DFT results

| Compound | Space group | Case | Theory | Density of states within about 0.4 eV of the Fermi level [states/eV per atom] |
|---|---|---|---|---|
| Ba4Au3Al | Pmm2 | neutral Ba vacancy (site 4 of 4), 32-atom cell | optPBE-vdW | 0.764 |